DFT results

When the reaction O-H* + Mo(NMe2)4 → O-Mo(NMe2)3* + HNMe2 (Mo(NMe2)4 = tetrakis(dimethylamido)molybdenum) on native-oxide model for ruthenium consisting of a disordered RuO2 layer on Ru(0001) with 3.8 OH per square nanometre (surface cell area 1.57 nm²) is calculated with r2SCAN+rVV10 (remark: one patch of a glass that a learned potential made), the dTS(H–N) of the bond formed in the reaction is 1.40 angstrom, the dTS(Mo–O) of the bond formed in the reaction is 1.96 angstrom, the dTS(O–H) of the bond cleaved in the reaction is 1.10 angstrom, the dTS(Mo–N) of the bond cleaved in the reaction is 2.18 angstrom, the lower limit of the transition-state imaginary frequency is 376 cm^-1 and the ZPE contribution to the energy of the transition state measured from the separated reactants is 0.06 eV.
We ran r2SCAN+rVV10 on the reaction Y(MeCp)3 → C18H20Y* + H* (by C-H scission, with the H going to the surface's N; Y(MeCp)3 = tris(methylcyclopentadienyl)yttrium) on TiN(100) (clean surface) (surface cell area 1.16 nm²) and found that its dTS(H–N) of the bond formed in the reaction is 1.23 angstrom, its dTS(C–H) of the bond cleaved in the reaction is 1.49 angstrom and its lower limit of the transition-state imaginary frequency is 1040 cm^-1.
When the reaction O-H* + Co(iPr-amd)2 → O-Co(iPr-amd)* + HiPr-amd (Co(iPr-amd)2 = bis(N,N'-diisopropylacetamidinato)cobalt) on SiOCH, modeled as methylated amorphous SiO2 with 2.8 Si-CH3 and 1.4 OH per nm² (surface cell area 1.45 nm²) is calculated with r2SCAN+rVV10 (remark: one patch of a glass that a learned potential made; the slab may have a lower form), the dTS(H–N) of the bond formed in the reaction is 1.47 angstrom, the dTS(Co–O) of the bond formed in the reaction is 2.40 angstrom, the dTS(O–H) of the bond cleaved in the reaction is 1.08 angstrom, the shorter of the two scissile cobalt–nitrogen bond distances at the transition state is 1.97 angstrom, the cobalt–nitrogen distance in the transition state for the longer of the two such bonds broken in the reaction is 2.34 angstrom and the lower limit of the transition-state imaginary frequency is 91 cm^-1.
We ran r2SCAN+rVV10 on the reaction Ge-H* + Hf(NMe2)4 → Ge-Hf(NMe2)3* + HNMe2 (Hf(NMe2)4 = tetrakis(dimethylamido)hafnium) on H-passivated Ge(100)-2×1 with each dimer atom bonded to one H (surface cell area 1.28 nm²) and found that its dTS(H–N) of the bond formed in the reaction is 1.46 angstrom, its dTS(Hf–Ge) of the bond formed in the reaction is 4.39 angstrom, its dTS(Ge–H) of the bond cleaved in the reaction is 1.74 angstrom, its dTS(Hf–N) of the bond cleaved in the reaction is 2.13 angstrom, its lower limit of the transition-state imaginary frequency is 738 cm^-1 and its ZPE contribution to the energy of the transition state measured from the separated reactants is 0.02 eV.
We ran r2SCAN+rVV10 on the reaction Mo(NMe2)3* + H2 → MoH(NMe2)2* + HNMe2 on amorphous MoO3 with 4.1 OH per nm² (a model of molybdenum's native oxide), carrying the product of O-H* + Mo(NMe2)4 → O-Mo(NMe2)3* + HNMe2 (surface cell area 1.46 nm²) (remark: its electronic state is in doubt; one patch of a glass that a learned potential made; the precursor's own reaction is doubtful) and found that its dTS(H–N) of the bond formed in the reaction is 1.33 angstrom, its dTS(Mo–H) of the bond formed in the reaction is 1.89 angstrom, its H-H separation in the transition state, bond broken in the reaction is 1.08 angstrom, its dTS(Mo–N) of the bond cleaved in the reaction is 2.09 angstrom, its lower limit of the transition-state imaginary frequency is 1352 cm^-1 and its ZPE contribution to the energy of the transition state measured from the separated reactants is 0.13 eV.
When the reaction O-H* + Hf(NMe2)4 → O-Hf(NMe2)3* + HNMe2 (Hf(NMe2)4 = tetrakis(dimethylamido)hafnium) on hydroxylated hexagonal La2O3(0001), with 10.0 OH per nm² (1.20 nm² cell) is calculated with r2SCAN+rVV10 (remark: other bonds change too; the slab has a lower form; the surface has many forms, and lower ones may exist), the dTS(H–N) of the bond formed in the reaction is 1.38 angstrom, the dTS(Hf–O) of the bond formed in the reaction is 2.18 angstrom, the dTS(O–H) of the bond cleaved in the reaction is 1.14 angstrom, the dTS(Hf–N) of the bond cleaved in the reaction is 2.35 angstrom, the lower limit of the transition-state imaginary frequency is 655 cm^-1 and the ZPE contribution to the energy of the transition state measured from the separated reactants is 0.08 eV.
When the reaction O-H* + HfCp(NMe2)3 → O-Hf(C5H5)(NMe2)2* + HNMe2 (HfCp(NMe2)3 = (cyclopentadienyl)tris(dimethylamido)hafnium) on amorphous InGaZnO4 with 6.9×10¹⁴ OH/cm² (surface cell area 1.16 nm²) is calculated with r2SCAN+rVV10 (remark: one patch of a glass that a learned potential made; the slab has a lower form), the dTS(H–N) of the bond formed in the reaction is 1.57 angstrom, the dTS(Hf–O) of the bond formed in the reaction is 2.22 angstrom, the dTS(O–H) of the bond cleaved in the reaction is 1.04 angstrom and the lower limit of the transition-state imaginary frequency is 34 cm^-1.